Computed values

[r2SCAN ΔSCF on r2SCAN+rVV10 geometries] clean Pt(111) surface, surface Pt atom (bonded to H and 9 Pt; level with the adsorbate-free surface's top heavy atom; one of 5 alike) beside reacted AsH3 (split into As (on Pt) and 3 × H (on Pt)), 0.94 nm⁻² coverage (remark: its lab check passed, but had no case like this; other products may be lower): BE(Pt 4f7/2) relative to the Fermi edge with single-line experimental calibration = 70.92 eV, Pt 4f7/2 core-level shift with respect to the substrate line = -0.14 eV, Pt 4f7/2 core-level shift excluding final-state screening, relative to the same line of the substrate = -0.34 eV, screening component of the substrate-referenced platinum 4f7/2 binding-energy shift = 0.20 eV